We ran DFT-HSE06 on SrMgAg5 intermetallic (I-4m2) (remark: doubtful: it includes the strain energy of another functional's geometry) and found that its energy of formation is -0.2 eV per atom.
We ran rVV10 on a freestanding sheet of GeTiTe3 (R-3) (1-layer slab) and found that its energy of formation is -0.2 eV per atom.
We ran TM on Sc3PTe (P21/m) (remark: doubtful: it includes the strain energy of another functional's geometry) and found that its energy of formation is -1.2 eV per atom.
We ran DFT (LDA) on InSiTe3 (P-31m) and found that its energy of formation is -0.2 eV per atom.
We ran DFT-PBEsol on Al3Cu2RhScZr2 (Amm2) and found that its energy of formation is -0.6 eV per atom.
When CaY5Ag3 intermetallic (Amm2) is calculated with rMS-RPBEl (remark: doubtful: it includes the strain energy of another functional's geometry), the energy of formation is -0.2 eV per atom.
We ran DFT-PBEsol on V5CoPt4 intermetallic (P4/mmm) and found that its energy of formation is -0.5 eV per atom.
We ran PET-OMat-S (machine-learned potential) on Sc8P2As2BiSb3 (C2/m) and found that its energy of formation is -1.1 eV per atom.